## c-[C(CC)CHCHC(CH)CHCH]* + O* → c-[C(C)CHCHC(CC)CHCH]* + OH* on Ru(0001)
harmonic transition-state theory on optB88-vdW//rev-vdW-DF2 results
remark: the same calculation in rev-vdW-DF2 missed its lab check on barriers
base-10 logarithm of the per-site forward rate constant in s⁻¹ at 200 °C and unit coverages: -2.0
base-10 logarithm of the per-site forward rate constant in s⁻¹ at 300 °C and unit coverages: 0.7
base-10 logarithm of the per-site forward rate constant in s⁻¹ at 400 °C and unit coverages: 2.6
base-10 logarithm of the per-site reverse rate constant in s⁻¹ at 300 °C and unit coverages: 5.1

## H loss from cyclo[C(CCHO)CCHCHCH]* to the surface, giving cyclo[C(CCO)CCHCHCH]* + H*, on Rh(211)
harmonic transition-state theory on optB88-vdW//rev-vdW-DF2 results
remark: the same calculation in rev-vdW-DF2 missed its lab check on barriers
lg(k_fwd/s⁻¹) at 200 °C: 6.9
lg(k_fwd/s⁻¹) at 300 °C: 8.1
lg(k_fwd/s⁻¹) at 400 °C: 8.9
base-10 logarithm of the per-site reverse rate constant in s⁻¹ at 300 °C and unit coverages: 5.9

## *CH3CCCCH + *O → *CH2CCCCH + *OH on Mo(110)
harmonic transition-state theory on r2SCAN+rVV10//rev-vdW-DF2 results
remark: the same calculation in rev-vdW-DF2 missed its lab check on barriers
base-10 logarithm of the per-site forward rate constant in s⁻¹ at 200 °C and unit coverages: -3.4
base-10 logarithm of the per-site forward rate constant in s⁻¹ at 300 °C and unit coverages: -0.6
base-10 logarithm of the per-site forward rate constant in s⁻¹ at 400 °C and unit coverages: 1.4
base-10 logarithm of the per-site reverse rate constant in s⁻¹ at 300 °C and unit coverages: 9.5

## loss of one N atom from adsorbed NBN to the Ir(211) surface, leaving BN* and N*
harmonic transition-state theory on RPBE//rev-vdW-DF2 results
remark: the barrier may be too low, as DFT didn't follow the whole path
lg(k_fwd/s⁻¹) at 200 °C: 7.5
lg(k_fwd/s⁻¹) at 300 °C: 8.5
lg(k_fwd/s⁻¹) at 400 °C: 9.1
base-10 logarithm of the per-site reverse rate constant in s⁻¹ at 300 °C and unit coverages: -2.1

## dissociation of adsorbed CHNH into CNH* and H* on Si-terminated CoSi2(111)
harmonic transition-state theory on RPBE//rev-vdW-DF2 results
remark: the barrier may be too low, as DFT didn't follow the whole path
lg(k_fwd/s⁻¹) at 200 °C: 1.8
lg(k_fwd/s⁻¹) at 300 °C: 3.9
lg(k_fwd/s⁻¹) at 400 °C: 5.3
base-10 logarithm of the per-site reverse rate constant in s⁻¹ at 300 °C and unit coverages: 3.0

## H2O* → OH* + H* on Ni/Si-terminated NiSi(111)
harmonic transition-state theory on optB88-vdW//rev-vdW-DF2 results
remark: the same calculation in rev-vdW-DF2 missed its lab check on barriers
lg(k_fwd/s⁻¹) at 200 °C: 10.8
lg(k_fwd/s⁻¹) at 300 °C: 11.1
lg(k_fwd/s⁻¹) at 400 °C: 11.2
base-10 logarithm of the per-site reverse rate constant in s⁻¹ at 300 °C and unit coverages: -2.9
log10 of the reactive uptake coefficient per gas-surface collision at T = 300 °C: -0.3